With r2SCAN, we obtain for Ni3S4 (space group Fd-3m) an elastic constant (C11) of 168 GPa, an elastic constant (C12) of 68.0 GPa and an elastic constant (C44) of 52.2 GPa.

Calculations on GdCl3·6H2O (space group P2/c) with r²SCAN+rVV10 yield an elastic constant (C11) of 50.2 GPa, an elastic constant (C12) of 23.0 GPa, an elastic constant (C13) of 22.0 GPa, an elastic constant (C22) of 39.8 GPa, an elastic constant (C23) of 12.5 GPa and an elastic constant (C33) of 44.2 GPa.

With r²SCAN+U, we obtain for Fe₂F₅·2H₂O (space group C2/c) an elastic constant (C11) of 107 GPa, an elastic constant (C12) of 36.8 GPa, an elastic constant (C13) of 56.6 GPa, an elastic constant (C22) of 69.6 GPa, an elastic constant (C23) of 35.6 GPa and an elastic constant (C33) of 123 GPa.

Calculations on Y4Ir2Au (space group R-3m) with r2SCAN yield an elastic constant (C11) of 145 GPa, an elastic constant (C12) of 78.5 GPa, an elastic constant (C13) of 79.8 GPa, an elastic constant (C33) of 140 GPa, an elastic constant (C44) of 49.2 GPa and an elastic constant (C14) of 12.7 GPa.

Calculations on Ge1 Mg1 Yb1 (space group Pnma) with r2SCAN yield an elastic constant (C11) of 107 GPa, an elastic constant (C12) of 28.6 GPa, an elastic constant (C13) of 25.6 GPa, an elastic constant (C22) of 113 GPa, an elastic constant (C23) of 42.2 GPa and an elastic constant (C33) of 95.1 GPa.

Calculations on C₄H₁₆Cl₂CuN₄O₈ (space group P1̄) with r²SCAN+rVV10 yield an elastic constant (C24) of -1.0 GPa, an elastic constant (C25) of -3.1 GPa, an elastic constant (C26) of 1.6 GPa, an elastic constant (C34) of -0.9 GPa, an elastic constant (C35) of -3.5 GPa and an elastic constant (C36) of 0.3 GPa.

Calculations on Li1 O12 P4 Tb1 (space group C2/c) with r2SCAN yield an elastic constant (C46) of 4.1 GPa.

With r2SCAN, we obtain for Fe1 Ta5 (space group C2/m) an elastic constant (C11) of 263 GPa, an elastic constant (C12) of 162 GPa, an elastic constant (C13) of 142 GPa, an elastic constant (C22) of 273 GPa, an elastic constant (C23) of 149 GPa and an elastic constant (C33) of 297 GPa.

Calculations on CaScIn2 (space group P4/mmm) with r2SCAN yield an elastic constant (C11) of 96.5 GPa, an elastic constant (C12) of 15.8 GPa, an elastic constant (C13) of 42.0 GPa, an elastic constant (C33) of 92.5 GPa, an elastic constant (C44) of 45.4 GPa and an elastic constant (C66) of 41.2 GPa.

Calculations on C14H8N2S2 (space group P21/c) with r²SCAN+rVV10 yield an elastic constant (C46) of 5.1 GPa.

Calculations on Ba3 P3 Sn1 (space group P2₁/c) with r²SCAN+rVV10 yield an elastic constant (C44) of 20.3 GPa, an elastic constant (C55) of 26.9 GPa, an elastic constant (C66) of 23.3 GPa, an elastic constant (C15) of -0.9 GPa, an elastic constant (C25) of 0.5 GPa and an elastic constant (C35) of 4.3 GPa.

With r²SCAN+rVV10, we obtain for Bi2 S1 Se2 (space group R3m) an elastic constant (C11) of 87.7 GPa, an elastic constant (C12) of 26.5 GPa, an elastic constant (C13) of 19.3 GPa, an elastic constant (C33) of 35.4 GPa, an elastic constant (C44) of 18.0 GPa and an elastic constant (C14) of -9.2 GPa.

Calculations on ordered Hf₀.₅Zr₀.₅Zn₂ (space group Immm) with r2SCAN yield an elastic constant (C44) of 83.8 GPa, an elastic constant (C55) of 86.9 GPa and an elastic constant (C66) of 88.8 GPa.

Calculations on Ca3Cu2Si4O14 (space group C2/c) with r2SCAN (remark: elastically unstable) yield an elastic constant (C46) of -20.8 GPa.

Calculations on Mg3 Rh5 (space group Cmmm) with r2SCAN yield an elastic constant (C11) of 193 GPa, an elastic constant (C12) of 127 GPa, an elastic constant (C13) of 140 GPa, an elastic constant (C22) of 254 GPa, an elastic constant (C23) of 74.4 GPa and an elastic constant (C33) of 246 GPa.

With r2SCAN, we obtain for Sr2PdPtZn (space group Imm2) an elastic constant (C44) of 22.2 GPa, an elastic constant (C55) of 37.8 GPa and an elastic constant (C66) of 22.6 GPa.

With r2SCAN, we obtain for K2LiVO4 (space group C2/m) an elastic constant (C46) of -13.2 GPa.

With r2SCAN, we obtain for Cu1 Ni3 (space group Imm2) an elastic constant (C44) of 54.5 GPa, an elastic constant (C55) of 81.0 GPa and an elastic constant (C66) of 66.9 GPa.

Calculations on CoNiGe (space group Pnma) with r2SCAN yield an elastic constant (C44) of 80.0 GPa, an elastic constant (C55) of 57.1 GPa and an elastic constant (C66) of 68.9 GPa.

With r2SCAN, we obtain for C2 Mn2 Sc1 (space group Fddd) an elastic constant (C11) of 342 GPa, an elastic constant (C12) of 120 GPa, an elastic constant (C13) of 160 GPa, an elastic constant (C22) of 426 GPa, an elastic constant (C23) of 102 GPa and an elastic constant (C33) of 313 GPa.

Calculations on Ga1 In1 Rh1 S4 (space group Imma) with r2SCAN yield an elastic constant (C44) of 42.3 GPa, an elastic constant (C55) of 37.5 GPa and an elastic constant (C66) of 22.3 GPa.

With r2SCAN, we obtain for Al2 Ni1 Pt2 Zn1 Zr3 (space group Amm2) an elastic constant (C44) of 71.4 GPa, an elastic constant (C55) of 93.0 GPa and an elastic constant (C66) of 94.0 GPa.

With r²SCAN+U, we obtain for Cr2 Fe1 Mn3 O24 P6 (space group P1) an elastic constant (C45) of -5.6 GPa, an elastic constant (C46) of 9.0 GPa and an elastic constant (C56) of 7.7 GPa.

With r²SCAN+rVV10, we obtain for ordered AgGaTe₁.₅Se₀.₅ (space group C2) an elastic constant (C11) of 72.4 GPa, an elastic constant (C12) of 44.1 GPa, an elastic constant (C13) of 35.9 GPa, an elastic constant (C22) of 69.3 GPa, an elastic constant (C23) of 44.7 GPa and an elastic constant (C33) of 72.8 GPa.

With r²SCAN+rVV10, we obtain for C₆H₉BrN₂O₆P₂ (space group P1̄) an elastic constant (C24) of 10.7 GPa, an elastic constant (C25) of -3.9 GPa, an elastic constant (C26) of -5.7 GPa, an elastic constant (C34) of 3.1 GPa, an elastic constant (C35) of -7.4 GPa and an elastic constant (C36) of -0.2 GPa.

Calculations on La2 O9 Se3 (space group Pnma) with r2SCAN yield an elastic constant (C11) of 111 GPa, an elastic constant (C12) of 42.0 GPa, an elastic constant (C13) of 42.5 GPa, an elastic constant (C22) of 92.1 GPa, an elastic constant (C23) of 29.8 GPa and an elastic constant (C33) of 130 GPa.

With r2SCAN, we obtain for Ta4MnSi (space group P4/mcc) an elastic constant (C11) of 336 GPa, an elastic constant (C12) of 167 GPa, an elastic constant (C13) of 124 GPa, an elastic constant (C33) of 367 GPa, an elastic constant (C44) of 124 GPa and an elastic constant (C66) of 118 GPa.

Calculations on Ni2 Pt3 (space group P1̄) with r2SCAN yield an elastic constant (C45) of -8.3 GPa, an elastic constant (C46) of 5.0 GPa and an elastic constant (C56) of -3.9 GPa.

Calculations on Sc2WO6 (space group P321) with r2SCAN yield an elastic constant (C11) of 284 GPa, an elastic constant (C12) of 116 GPa, an elastic constant (C13) of 132 GPa, an elastic constant (C33) of 223 GPa, an elastic constant (C44) of 78.7 GPa and an elastic constant (C14) of -1.3 GPa.

With r2SCAN, we obtain for Bi1 F6 Sc1 (space group R3̄) an elastic constant (C15) of -4.3 GPa.

Calculations on antifluorite K2PtCl6 (space group Fm-3m) with r²SCAN+rVV10 yield an elastic constant (C11) of 32.8 GPa, an elastic constant (C12) of 16.1 GPa and an elastic constant (C44) of 14.2 GPa.

With r2SCAN, we obtain for F6 Hf1 K2 (space group Fm3̄m) an elastic constant (C11) of 27.5 GPa, an elastic constant (C12) of 13.0 GPa and an elastic constant (C44) of 6.1 GPa.